Task: estimate the r²SCAN with spin–orbit coupling result for Lu2Te3 [Fddd].
Answer: spin splitting ΔEVB 0.00 meV, valence-band spin-splitting coefficient α 0.00 eV Å, CB spin splitting 0.00 meV and spin-splitting coefficient αCB 0.00 eV Å

Q: What does r²SCAN with spin–orbit coupling give for O12P3SnTa [R3c, No. 161]?
A: The spin splitting ΔEVB is 0.00 meV, the CB spin splitting is 0.00 meV and the spin-splitting coefficient αCB is 0.07 eV Å.

Task: estimate the r²SCAN with spin–orbit coupling result for orthorhombic CaZrO3 [Pnma].
Answer: spin splitting ΔEVB 0.00 meV, valence-band spin-splitting coefficient α 0.00 eV Å, CB spin splitting 0.00 meV and spin-splitting coefficient αCB 0.00 eV Å

Task: estimate the r²SCAN with spin–orbit coupling result for Cs2O12TiW3 [R-3m, No. 166].
Answer: spin splitting ΔEVB 0.00 meV, valence-band spin-splitting coefficient α 0.00 eV Å, CB spin splitting 0.00 meV and spin-splitting coefficient αCB 0.00 eV Å